Simulation summary

- monoclinic CCl3F3Ge (C2/m), lattice fixed to that of CCl3F3Si: HSE06+D3 calculated smallest valence-to-conduction band gap at the same k-point 6.428 eV
- tetragonal V2PdNi3 (P4/mmm): r²SCAN mean density of states in a window of roughly ±0.2 eV centred on E_F 1.040 states/eV per atom, isotropic shear modulus μ (Hill approximation) 71.21 GPa, isotropic Young's modulus in the Voigt–Reuss–Hill (VRH) scheme 192.6 GPa, elastic tensor component C11 363.8 GPa, elastic tensor component C12 118.5 GPa, elastic tensor component C13 170.3 GPa